DFT results

- α-cristobalite SiO2(101) with a single-silanol density of 4.9 nm⁻², band of the torsion of OH bonded to Si (the higher in wavenumber of 2 such; one mode per cell) at the reacting site after the step O-Hf(C5H5)(NMe2)2* → O-HfH(C5H5)(NMe2)* + MeN=CH2 (earlier: HfCp(NMe2)3 binds at O-H and loses NMe2 as HNMe2), lateral cell size 1.6 nm²: r2SCAN+rVV10 (remark: such values missed their lab check in r2SCAN+rVV10; the product may have lower forms; less sure, as it couples to atoms that were held) band position (harmonic approximation) 571 1/cm, ω_harm (D in place of H) 411 1/cm
- monoclinic hafnia, nearest-neighbor Sn_Hf–H_i pair, charge +1, C1 symmetry, local vibrational mode: the 2nd highest of 2, a bend or wag of H across its bond to O: HSE06 at r2SCAN's lattice harmonic wavenumber ν̃ 1013 1/cm
- (2×1) reconstruction of clean Si(001), gain peak (mostly the Si-H stretch of SiH3 bonded to Si; the higher in wavenumber of 2 such) in the infrared difference spectrum (after less before, reacting groups only, field normal to the surface, 20 cm-1 line width) of the step Si2H6(g) → Si2H5* + H* (at neighbouring atoms of two dimers in one row (bare Si and bare Ge)), lateral cell size 2.4 nm²: r2SCAN+rVV10 (remark: the product may have lower forms) band position (harmonic approximation) 2221 1/cm
- β-Si3N4(0001) with NH2 and NH coverages of 6.0 and 6.0 nm⁻², band of the rock of CH3 bonded to N (mixed with the antisymmetric deformation of CH3 bonded to N; the highest in wavenumber of 4 such; one mode per cell) at the reacting site after the step N-H* + SiMe3(NMe2) → N-SiMe2(NMe2)* + CH4, lateral cell size 1.5 nm²: DFT (PBEsol) (remark: such values missed their lab check in r2SCAN+rVV10; the product may have lower forms) band position (harmonic approximation) 1250 1/cm